amorphous oxide with a metal composition of In:Ga:Zn = 4:1:1, In atom (bonded to 6 O at 2.11 to 2.40 Å), pristine, quenched model 3 by HSE06 on r2SCAN geometries (remark: such values missed their lab check, which had only other elements; a learned potential made the glass) => nuclear quadrupole interaction constant C_Q(¹¹⁵In) 87 MHz
Al-doped polar orthorhombic HfO$_2$ (Pca2₁) with Al on 6.25% of cation sites and charge-compensating vacancies on 1.56% of O sites, (001) thin film, -3% epitaxial strain, one Hf$_{30}$Al$_2$O$_{63}$ SQS supercell, lowest unconstrained path found for ferroelectric switching of 32 f.u. by HSE06 on r2SCAN+rVV10 geometries => calculated electronic band gap (at the transition state) 5.60 eV
gaseous C10H30O3Si7 (SMILES C[Si]12O[Si]3(C)[Si](C)(C)[Si](C)(O1)[Si](C)(C)[Si](C)(O2)[Si]3(C)C), from the crystal with space group C2/m, 2 formula units per primitive cell by rev-vdW-DF2 => dipole moment μ 2.04 D, mean Si-O bond length 1.674 angstrom, mean Si-C bond length 1.889 angstrom, mean Si-Si bond length 2.367 Å
platinum (Pt) in #225, neutral monovacancy by RPBE on rescaled r2SCAN geometries (remark: not checked against measurements; run without spin, though r2SCAN would give the crystal moments) => defect formation enthalpy ΔH$_f$ 0.54 eV [experiment: Pt (fcc, Fm-3m): vacancy formation energy 1.3 eV]
isolated HfO$_2$(011) slab of 5 cation layers cleaved from the bulk polar orthorhombic Pmn21 phase, indexed on a 3.4 × 5.1 × 3.8 Å cell, 1×2 cell, with 1 × (O²⁻ added on the positive face and O²⁻ taken off on the negative face) per 87 Å² cell by r2SCAN on r2SCAN+rVV10 geometries (remark: not checked against measurements) => bulk energy of the parent phase with respect to monoclinic P21/c bulk 125.0 meV per cation
gas-phase reaction TiCl3 → TiCl2 + Cl by a collision-limit estimate on CCSD(T)//PBE0-D3(BJ) with Lindemann falloff (remark: not checked against measurements) => upper bound on the rate constant as log10(k/s⁻¹), 300 °C, 100 Pa N$_2$ -25.8
V_O + 2 H near the a-Al$_2$O$_3$/a-InGa$_3$Zn$_2$O$_8$ interface, within non-crystalline Al$_2$O$_3$, 0.7 Å from interface no. 1 by HISS (remark: one site in one model; includes a wider rearrangement of the stack; not checked against measurements) => energy required to remove 2 H as free atoms, with the charge staying at +1 4.09 eV, energy required to remove 2 H as free atoms, with the charge staying at 0 6.14 eV
gaseous Pt(MeCp), name: (methylcyclopentadienyl)platinum by ωB97X-D3(BJ) => zero-point vibrational energy (ZPVE) 2.998 eV
brookite TiO2 with 1 Al for Ti and 1 P for Ti in 8 formula units, lowest arrangement found, stress-free by DFT-LDA (remark: the same calculation in r2SCAN+rVV10 missed its lab check; the brookite cell is partly reconstructed; these methods wrongly put other TiO2 phases below rutile; the brookite cell's phonons weren't tested) => total energy referenced to the rutile polymorph -65.0 meV per formula unit
interstitial Ru in amorphous Si$_3$N$_4$, charge state 0, averaged over cells by DD-PBE0 on r2SCAN geometries (remark: not checked against measurements; a learned potential made the glass; the guest binds to a flaw of the glass in some cells) => activation barrier for moving 10 Å from the ground-state site 3.88 eV
aqueous cleavage of the Sn-O bond of Sn(OH)3-OGa(OH)2(H2O) (a cluster model of an oxide of In, Ga, Zn or Sn, such as IGZO or ITO) by HCl, 3 extra explicit H2O, [etchant] = 1 M (pre-associated), not the lowest path found, metal first coordinates the incoming group by ωB97M-V/SMD//B3LYP-D4 (remark: this method missed its lab check; the metal has fewer neighbors than in many solids, so may react far more easily than its film; the metal may hold too few waters; ωB97M-V's barriers on metals are below measured ones; forms with a further bridge, which can be much lower, were left out) => Gibbs energy of activation at 25 °C taken as the largest increase from the reactants or any preceding minimum 51.8 kJ mol⁻¹
gas-phase reaction AlMe2Cl + HF → AlMeFCl + CH4 by transition-state theory on PBE0-D3(BJ) (remark: not checked against measurements; the reactants first form a complex; the barrier from the reactants' complex may be much higher) => log10 of the reaction frequency per molecule (s⁻¹) in 100 Pa of co-reactant at 200 °C 5.5, log10 of the reaction frequency per molecule (s⁻¹) in 100 Pa of co-reactant at 300 °C 5.1, log10 of the reaction frequency per molecule (s⁻¹) in 100 Pa of co-reactant at 400 °C 4.8
hydrogenated amorphous silicon carbonitride (SiCN:H) with 39% H (modelled as Si36N22C28H54), reaction Si-CH3 + HBr → Si-Br + CH4 of one molecule with one Si-CH3 bond, at one 1.88 Å bond picked for a low transition state, with the attacked Si bonded to 1 N and 3 C, and the leaving C to 3 H and 1 Si at angles of 106°, 112° and 116° to the bond by rev-vdW-DF2 on r2SCAN+rVV10 geometries (remark: barely checked against measurements; the glass is a bond-switching model; probably about 0.2 eV too low, to judge by coupled cluster on molecules) => energy of the transition state with respect to the separated reactants (free molecule and glass) 0.61 eV, reaction barrier measured from the molecule's most stable state beside the bond 0.52 eV
InGaZnO$_4$ in the amorphous state, Ga atom (neighbours O at 1.82, 1.86 and 1.87 Å; H at 1.60 Å; nearest metal Ga at 3.14 Å; 1.6 Å from the defect) at an O vacancy holding two H (charge 0; as two H on metals; the missing O was bonded to 1 In, 1 Ga and 1 Zn; nearest metals Ga at 1.8 Å, Zn at 2.2 Å, In at 2.3 Å, Zn at 2.8 Å and Ga at 3.6 Å) by LAK on r2SCAN geometries (remark: such values missed their lab check; a learned potential made the glass; includes a lasting rearrangement of the glass) => quadrupole interaction constant C_Q of the ⁷¹Ga nucleus -7.7 MHz, EFG asymmetry parameter η 0.62
interstitial H near the interface of nitrided SiO2 on 4H-SiC(11-20), 1.5 Å inside a-SiO$_2$ from interface 2, coordinated by 1 N (q = +1) or 1 Si (q = -1) by HISS (remark: one site in one model; its depth differs with its charge; the same calculation in HSE06 missed its lab check) => E(+1/-1) − E$_V$ in terms of the 4H-SiC valence band edge 2.86 eV
(0001) surface of β-Si$_3$N$_4$ with 6.0 OH and 6.0 NH groups per square nanometre, reaction O-H* + RuCp2 → O-Ru(C5H5)* + CpH (RuCp2 = bis(cyclopentadienyl)ruthenium), 1.50 nm² periodic slab model by r2SCAN+rVV10 (remark: the slab has a lower form) => H–C separation at the saddle point for the bond that forms 1.12 angstrom, Ru–O separation at the saddle point for the bond that forms 2.85 angstrom, O–H separation at the saddle point for the bond that breaks 1.95 angstrom, Ru-C interatomic distance at the TS geometry (min. of 5 bonds broken in the reaction) 2.19 angstrom, longest ruthenium–carbon distance in the transition state among the 5 such bonds broken in the reaction 2.42 angstrom, lower bound on the saddle-point imaginary frequency 140 cm^-1
gaseous ZrF2(OH), name: difluoro(hydroxo)zirconium by binary-encounter-Bethe (BEB) theory on Hartree-Fock orbitals with an ωB97M-V threshold (remark: not checked against measurements; Hartree-Fock's electronic state may differ from DFT's) => electron-impact ionization rate constant (Maxwellian EEDF, T$_e$ = 2 eV) 3.4e-16 m³/s, electron-impact ionization rate constant (Maxwellian EEDF, T$_e$ = 3 eV) 1.8e-15 m³/s, electron-impact ionization rate constant (Maxwellian EEDF, T$_e$ = 5 eV) 9e-15 m³/s, electron-impact ionization rate constant (Maxwellian EEDF, T$_e$ = 10 eV) 4.4e-14 m³/s
interstitial N at the Σ3 (112)[1-10] symmetric tilt grain boundary in L12 Al3Sc, one solute atom per 1.64 nm² by RPBE (remark: not checked against measurements) => ΔE$_{seg}$ for the preferred segregation site, vs an interstitial site in bulk Al$_3$Sc (<0 = bound) -0.84 eV
alpha-quartz silicon(IV) oxide in #154, iron on the silicon site, charge -2, spin 2, about C2 symmetry, nucleus: Si with 4 O at 1.56 to 1.65 Å, 3.11 Å from the atom with the most spin, mean of 2 alike by PBEsol on HSE06 geometries (remark: the isotropic part lacks core polarization) => isotropic part of the ²⁹Si hyperfine tensor -4.76 MHz, anisotropic ²⁹Si hyperfine constant b (A∥ = a + 2b) -0.55 MHz
tin triphosphide (SnP$_3$) in #166, r²SCAN geometry by LAK => (ρ₀λ)_a, constant mean free path 35.0 ×10⁻¹⁶ Ω m², (ρ₀λ)_c, constant mean free path 19.7 ×10⁻¹⁶ Ω m², ρλ product (constant mean free path, from the direction-averaged conductivity) 27.8 ×10⁻¹⁶ Ω m²
H_i defect in amorphous In-Ga-Zn oxide, cation ratio In:Ga:Zn = 1:3:2, H attached to both In (1.73 Å) and Zn (1.91 Å), 2.31 Å from the closest O, charge state q = -1 by r2SCAN meta-GGA (remark: a learned potential made the glass; this method's wavenumbers just missed their lab check) => top harmonic frequency among the H vibrations 1815 cm^-1, QTAIM charge of H -0.39 e
elemental silicon (Si), substitutional nitrogen atom, μ$_{tot}$(q = +1) = 0 μB, μ$_{tot}$(q = 0) = 1 μB by r2SCAN meta-GGA (remark: from an extrapolated curve; such values missed their lab check) => energy released on relaxing charge state +1 from the equilibrium geometry of charge state 0 to its own 0.46 eV, HR factor, q = +1, starting at the q = 0 geometry 13
zircon-type hafnium(IV) silicate, oxygen divacancy, charge -1, spin 1/2, about C1 symmetry, nucleus: O with 1 Si at 1.70 Å and 2 Hf at 2.09 to 2.22 Å, 4.15 Å from the atom with the most spin by HSE06 hybrid DFT (remark: this charge is never the stable one) => integrated p spin density inside the atomic PAW sphere 0.006 electrons
V–La pair (neutral atoms, isolated), lowest potential curve found, separated-atom asymptote set to zero by scalar-relativistic PBE0 (remark: not checked against measurements) => pair potential V(r) at r = 1.3 Å 38.35 eV, pair potential V(r) at r = 1.4 Å 23.44 eV, pair potential V(r) at r = 1.5 Å 13.75 eV, pair potential V(r) at r = 1.6 Å 7.478 eV, pair potential V(r) at r = 1.8 Å 1.194 eV, pair potential V(r) at r = 2 Å -1.039 eV
the gas-phase ion-pair formation e⁻ + CFBr3 → CFBr2⁺ + Br⁻ + e⁻ by ωB97M-V//ωB97X-D3(BJ) (remark: not checked against measurements) => 0 K thermochemical limit for the reaction 7.18 eV
pristine rhodium (111) substrate, surface Rh atom (bonded to 9 Rh, and to Xe of the adsorbate; level with the adsorbate-free surface's top heavy atom) beside reacted XeF2 (split into Xe (on Rh) and 2 × F (on Rh)), surface coverage 1.01 nm⁻² by r2SCAN ΔSCF on r2SCAN+rVV10 geometries (remark: its lab check passed, but had no case like this; other products may be lower) => Rh 3d5/2 core-electron binding energy (CEBE) from E$_F$ on a scale anchored to one measured line 306.77 eV, ΔE$_B$(Rh 3d5/2) relative to the substrate line -0.45 eV, initial-state Rh 3d5/2 chemical shift referenced to the substrate signal -0.49 eV, core-hole screening contribution to the Rh 3d5/2 BE shift relative to the substrate signal 0.04 eV
(100) facet of HfF$_4$, reaction Hf* + 4 F* + Sn(acac)2(g) → Hf vacancy + HfF3(acac)(g) + SnF(acac)(g) at a top Hf atom (originally bonded to 6 F), in-plane supercell area: 1.52 nm2 by r2SCAN+rVV10 (remark: this method missed its lab check on which materials etch) => overall reaction energy per atom removed 3.12 eV
precursor complex of the gas-phase HCl + Si(O)(OSiH$_3$)$_2$ reaction yielding SiCl(OH)(OSiH$_3$)$_2$, singlet; second reactant: a molecular model of a silanone, which is an Si=O; surface modeled: silica by ωB97M-V//ωB97X-D3(BJ) (remark: not checked against measurements) => ΔH(298 K) relative to separated reactants -39.0 kJ mol⁻¹
sinoite (disilicon dinitride oxide), cerium on the silicon site by HSE06 hybrid DFT (remark: not checked against measurements) => photoluminescence linewidth at room temperature for recombination of a valence-band hole with the defect in charge state -1 0.72 eV
reaction Ru(EtCp)(dmpd)* → Ru(EtCp)* + dmpd* on Ru(0001) precovered with 5.0 H per nm², 1.59 nm² cell, dmpd: 2,4-dimethylpentadienyl by harmonic transition-state theory on rev-vdW-DF2 (remark: this method missed its lab check on clean surfaces' barriers; the search may have missed a lower arrangement of the layer; any barrier to entering the layer is left out; DFT didn't follow the whole path; may be too fast, as any rise to the separated fragments isn't counted) => log₁₀ of the reaction probability per gas-surface collision at 300 °C, without blocking by the layer 0.0
gaseous TiS, name: titanium monosulfide by ωB97M-V//ωB97X-D3(BJ) (remark: the singlet is spin-contaminated, so the true gap is probably about twice this) => singlet–triplet electronic energy gap (E$_S$ − E$_T$) 0.30 eV
cubic diindium trioxide, magnesium on the indium site, q = +1, S = 1, 6-coordinate In site, mean In–O distance 2.19 Å, near-C1 symmetry by PBEsol on HSE06 geometries (remark: a lower, rearranged state exists) => total net spin on indium atoms -0.02 electrons, total net spin on magnesium atoms -0.01 electrons, total net spin on oxygen atoms 2.03 electrons